The (110) surface of MnFeNi in I4mm (5.2 Å film) was studied in r2SCAN+rVV10, where its density of states N(E) averaged over approximately E_F ± 0.2 eV equals 0.649 states/eV per atom, its spin polarisation near the Fermi level equals -56.35 % and its largest atomic spin magnetic moment equals 3.984 Bohr magnetons. trigonal La1 O3 Y1(11-20) in P-3m1 (film thickness 7.5 Å) was studied in PBE, where its electron affinity (EA) equals 0.64 eV.